According to DFT-HSE06, the Au-Cu-Zn compound Au6Cu2Zn in No. 69 (remark: doubtful: it relaxed to a cell whose proportions differ from the given one's by over 8%) has an enthalpy of formation of -0.1 eV atom⁻¹.

At the SevenNet-0 (machine-learned potential) level, the sodium barium arsenide NaBaAs in No. 189 shows an enthalpy of formation of -0.9 eV atom⁻¹.

According to DFT-PBEsol, Nb3B4 in Immm has an enthalpy of formation of -0.9 eV atom⁻¹.

At the DFT-r2SCAN level, Mg3Pb4S3Se4 in No. 160 shows an enthalpy of formation of -1.0 eV atom⁻¹.

According to DFT-PBEsol, Ca2MgCu2 in Immm has an enthalpy of formation of -0.1 eV atom⁻¹.

At the PET-MAD-S 1.6 (machine-learned potential) level, the aluminum carbide Al13C2 in No. 166 shows an enthalpy of formation of 0.2 eV atom⁻¹.

According to DFT-PBEsol, CrMn3P4 in Pm has an enthalpy of formation of -0.7 eV atom⁻¹.

At the DFT-PBEsol level, Fe6CN2 in P-31m (remark: doubtful) shows an enthalpy of formation of -0.1 eV atom⁻¹.

According to r2SCAN-L, TiSnSSe3 in Cm (remark: doubtful: it includes the strain energy of another functional's geometry) has an enthalpy of formation of -0.8 eV atom⁻¹.

According to MACE-MPA-0 (machine-learned potential), the Ni-Ag-Cu-Al compound NiAgCuAl in No. 47 has an enthalpy of formation of -0.1 eV atom⁻¹.

At the DFT-PBEsol level, Hf5Ir4Co in P4/mmm (remark: not the ground state) shows an enthalpy of formation of -0.7 eV atom⁻¹.

At the DFT (LDA) level, the Ti-Ir-Zn compound Ti2Ir2Zn in No. 127 (remark: doubtful: it includes the strain energy of another functional's geometry) shows an enthalpy of formation of -0.6 eV atom⁻¹.

At the WC level, the barium iridium zinc sulfide Ba2IrZnS6 in No. 225 shows an enthalpy of formation of -0.9 eV atom⁻¹.

According to DFT-PBEsol, MgPd5In2 in I4/mmm has an enthalpy of formation of -0.5 eV atom⁻¹.

According to MACE-MPA-0 (machine-learned potential), the thulium silver telluride TmAgTe2 in No. 166 has an enthalpy of formation of -0.8 eV atom⁻¹.

According to HSE06+D3(BJ), Nb2Pt2S7Te in No. 6 has an enthalpy of formation of -0.7 eV atom⁻¹.

According to mBEEF, the Cs-Rb-Zn-Bi compound CsRbZn2Bi2 in No. 99 (remark: doubtful: it includes the strain energy of another functional's geometry) has an enthalpy of formation of -0.3 eV atom⁻¹.

According to DFT-PBEsol, the cobalt aluminum silicide Co2AlSi2 in No. 164 has an enthalpy of formation of -0.6 eV atom⁻¹.

At the PBEsol+D3(BJ) level, the Ag-In compound AgIn in No. 166 (remark: doubtful: it includes the strain energy of another functional's geometry) shows an enthalpy of formation of 0.0 eV atom⁻¹.

According to OFR2, the indium titanium fluoride In2TiF6 in No. 12 has an enthalpy of formation of -2.7 eV atom⁻¹.

At the DFT-HSE06 level, the cobalt iridium silicide CoIr5Si3 in No. 119 (remark: doubtful) shows an enthalpy of formation of -0.5 eV atom⁻¹.

At the DFT-PBEsol level, BiCa2Mg2P2SbSr2 in No. 8 shows an enthalpy of formation of -1.0 eV atom⁻¹.

According to MACE-MPA-0 (machine-learned potential), the copper vanadium selenide CuV2Se4 in No. 12 has an enthalpy of formation of -0.6 eV atom⁻¹.

At the r2SCAN+rVV10 level, the Mg-Au-In compound Mg4Au3In in No. 166 (remark: doubtful: it includes the strain energy of another functional's geometry) shows an enthalpy of formation of -0.5 eV atom⁻¹.

According to SCAN+rVV10, HfS2Se2Ti in No. 8 (remark: doubtful: it includes the strain energy of another functional's geometry) has an enthalpy of formation of -1.5 eV atom⁻¹.

According to DFT-PBEsol, the dysprosium iron boride DyFe3B2 in No. 191 has an enthalpy of formation of -0.4 eV atom⁻¹.

At the DFT-PBEsol level, silver aluminum diselenide (AgAlSe2) in No. 140 shows an enthalpy of formation of -0.4 eV atom⁻¹.

At the DFT (LDA) level, Ti5Ga2C3 in R-3m (remark: doubtful: it includes the strain energy of another functional's geometry) shows an enthalpy of formation of -0.9 eV atom⁻¹.

According to SevenNet-0 (machine-learned potential), LuCuBi2 in P4/nmm has an enthalpy of formation of -0.3 eV atom⁻¹.

According to PET-OMat-S (machine-learned potential), CdHgS3SeZn2 in No. 8 has an enthalpy of formation of -0.6 eV atom⁻¹.

At the DFT (LDA) level, C6Mo2Si3Ta in No. 156 (remark: doubtful: it includes the strain energy of another functional's geometry) shows an enthalpy of formation of 0.2 eV atom⁻¹.

At the BEEF-vdW level, the La-Pt-Ga compound LaPt2Ga in No. 194 shows an enthalpy of formation of -1.0 eV atom⁻¹.